DFT results

According to PBE, the (110) surface of HfN3Zr2 [I4/mmm, #139] (9.1 Å film) (remark: doubtful: it includes the strain energy of another functional's geometry) has a surface formation energy of 1.5 J/m^2.

According to PBE, the (110) surface of rock-salt TiN [Fm-3m] (6.0 Å film) has a surface formation energy of 2.7 J/m^2.

According to MACE-MPA-0 (machine-learned potential), Mo2SbS2 [P21/m] has an E_form of -0.5 eV atom⁻¹.

According to PBEsol, ordered Ba0.5Sr0.25Ca0.25ZrO3 [I4/mmm, #139] (remark: doubtful: it includes the strain energy of another functional's geometry) has an E_form of -3.4 eV atom⁻¹.

At the PBE level, the (100) surface of orthorhombic TiNiSi [Pnma] (9.2 Å film) shows a work function of 4.7 eV.

According to PBEsol, the (001) surface of O2Ti [Pnma, #62] (9.0 Å film) has a conduction band minimum below the vacuum level of 4.0 eV. In experiments on O2Ti (rutile, P42/mnm), the electron affinity is 4 eV.

At the PET-OMat-S (machine-learned potential) level, Ag3Co3Sn2 [Pmm2, #25] shows a bulk modulus B_0 of 85 GPa.

According to PBEsol, the (11-20) surface of HgMgTe3Zn [P3m1, #156] (6.7 Å film) has a conduction band minimum below the vacuum level of 3.8 eV.

According to vdW-DF2, a neutral S vacancy (site 1 of 3) in ordered Hf0.75Ti0.25S2 [P2/m, #10] (24-atom cell, from the pure elements) (remark: doubtful: it includes the strain energy of another functional's geometry) has a defect formation enthalpy ΔH_f of 3.1 eV.

At the PBEsol level, the (11-20) surface of Bi2PdPtY2 [R3m, #160] (9.4 Å film) shows a work function of 3.6 eV.

According to HSE06@PBE, a two-dimensional structure of ordered In0.25Ga0.75Se [Cm, #8] (1 layer) has a theoretical E_g of 2.6 eV.

At the PBE+D3 level, the (100) surface of ordered NaCl0.6Br0.4 [C2/m, #12] (9.1 Å film) shows a theoretical minimum direct band gap of 4.409 eV.

At the PBE level, the (110) surface of Bi2CdSi [I-42d, #122] (4.6 Å film) shows an ionization potential of 4.4 eV.

According to r²SCAN, the (11-20) surface of CrSb2Ti [P-3m1, #164] (4.0 Å film) has a DOS within ~0.2 eV of E_F of 0.653 states/eV per atom, a spin polarization around the Fermi energy of 96.46 % and a largest local magnetic moment (spin contribution) of 3.592 μ_B.

At the HSEsol level, the (110) surface of ClNa (15.8 Å film) shows a theoretical minimum direct band gap of 5.664 eV. Experiment gives bulk ClNa (rock-salt, Fm-3m) a band gap of 8.5 eV (approximate).

At the rev-vdW-DF2 level, N at the S position (next to 1 Mo and 2 Ta) in Mo2ReS8Ta [Pmm2, #25] (1 in 16) shows a substitutional energy of 1.4 eV.

According to PET-OMat-S (machine-learned potential), IrPtSi2 [Pmn21, #31] has a bulk modulus B_0 of 202 GPa.

According to r²SCAN, B2FeNi [Pmn21, #31] (remark: doubtful) has a DOS within ~0.2 eV of E_F of 0.261 states/eV per atom.

According to PBE, a (001) film of In (about 12 Å thick, with Ag for the outermost In) has an average nearest-neighbor distance of 3.030 angstrom, a thickness t measured between outermost atomic centres of 8.332 angstrom and a shortest interatomic distance between a substituted site and the remainder of the film of 2.941 angstrom.

According to PBE, AgCsF6GaK [F-43m, #216] (remark: doubtful) has a hole effective mass (harmonic mean over directions) of 2.311 m_0.

At the HSE06@PBE level, a neutral In-on-Al antisite defect in AlGaInP3 [P3m1, #156] (24-atom cell) shows a theoretical width of the largest electronic gap close to E_F of 1.927 eV and a theoretical gap between the highest occupied and lowest unoccupied levels of 1.927 eV.

According to PBE, CoNi3Rh [Imm2, #44] (remark: doubtful: it includes the strain energy of another functional's geometry) has an E_form of 0.0 eV atom⁻¹.

At the PBE level, Pb2Rh [I4/mcm, #140] shows a DOS within ~0.4 eV of E_F of 0.600 states/eV per atom.

According to PBE, the (100) surface of Pb4S3Te [C2/m] (21.3 Å film) has an ionization potential of 5.1 eV.